DFT results

[MACE-MPA-0 (machine-learned potential)] HfNi₂ [Fd3̄m], constrained to the HfW₂ lattice (remark: without LO-TO splitting): highest phonon wavenumber at q = 0 (without LO–TO splitting) = 137 cm-1